First-principles data

AlVO4 [P-1] by DFT (r2SCAN) -> shear modulus of elasticity 60 GPa, Young's modulus E 155 GPa
CuHf3N [Cmcm, #63] by DFT (r2SCAN) -> shear modulus of elasticity 93 GPa, Young's modulus E 236 GPa
Ag2ZnGeTe4 [I-4] by r²SCAN+rVV10 -> shear modulus of elasticity 16 GPa, Young's modulus E 44 GPa
HfTi3N4 [Pm-3m] by DFT (r2SCAN) -> shear modulus of elasticity 190 GPa, Young's modulus E 468 GPa
barium magnesium fluoride [Cmc21, #36] by DFT (r2SCAN) -> shear modulus of elasticity 34 GPa, Young's modulus E 86 GPa [experiment: shear modulus = 33.18 GPa (orthorhombic, 293 K, Hill average of measured single-crystal constants, ultrasonic pulse)]
ZnCoLa3 [C2/m, #12] by DFT (r2SCAN) -> shear modulus of elasticity 15 GPa, Young's modulus E 40 GPa
Ti2Zr2C3 [C2/m, #12] by DFT (r2SCAN) -> shear modulus of elasticity 140 GPa, Young's modulus E 336 GPa
BaPdGa6 [P4/mmm] by DFT (r2SCAN) -> shear modulus of elasticity 34 GPa, Young's modulus E 87 GPa
lanthanum scandium gallium garnet [Ia-3d, #230] by DFT (r2SCAN) -> shear modulus of elasticity 75 GPa, Young's modulus E 193 GPa
CaSi2O5 [Pbam, #55] by DFT (r2SCAN) -> shear modulus of elasticity 126 GPa, Young's modulus E 314 GPa
Ni2NaIO6 [R-3, #148] by r²SCAN+U -> shear modulus of elasticity 34 GPa, Young's modulus E 87 GPa
FeIn3Ti2O10 [P21] by r²SCAN+U -> shear modulus of elasticity 92 GPa, Young's modulus E 238 GPa